DFT results

With ωB97X-D3(BJ), we obtain for gaseous CoCl2⁻ (triplet, anion of: cobalt dichloride) a zero-point energy EZP of 0.055 eV. Calculations on gaseous TiCl(NMe2)2 (name: chlorobis(dimethylamido)titanium) with ωB97X-D3(BJ) yield a zero-point energy EZP of 4.504 eV. Calculations on gaseous WSCl4⁺ (doublet, cation of: tetrachlorosulfidotungsten) with ωB97X-D3(BJ) yield a zero-point energy EZP of 0.196 eV, a minimum harmonic frequency ω_min of 71 cm-1 and a highest harmonic frequency of 477 cm-1. With ωB97X-D3(BJ), we obtain for gaseous Mg(NH2)2⁻ (doublet, anion of: diamidomagnesium) a zero-point energy EZP of 1.270 eV, a minimum harmonic frequency ω_min of 123 cm-1 and a highest harmonic frequency of 3634 cm-1.